Computed values

* Al_6 cluster on the bare TiSi2(001) surface of the C54 phase, lowest-energy structure found, unreacted with the surface: r2SCAN+rVV10 (remark: this method missed its lab check; a larger cell may hold a lower, longer shape; the thin slab distorts; the surface is metastable, as it has a lower form) energy per atom relative to the bulk metal -0.06 eV, binding energy per atom relative to free atoms (positive = bound) 3.80 eV, ΔE of fission into supported clusters of size 4 and 2 0.31 eV, ΔE of fission into supported clusters of size 3 and 3 0.20 eV
* a 2-atom Pd cluster on Ag(111), lowest form found, unreacted with the surface: r2SCAN+rVV10 (remark: this method missed its lab check; this method wrongly makes the bulk metal magnetic) energy per atom relative to the bulk metal 1.16 eV
* a 3-atom Co cluster on α-cristobalite SiO2(101) with 4.9 Cl per nm², lowest form found, unreacted with the surface: r2SCAN+rVV10 (remark: this method missed its lab check; may include a change of the surface itself; rests on an intact structure that is metastable against reacting with the surface; the reference is hcp Co, though this method puts fcc lower) energy per atom relative to the bulk metal 3.10 eV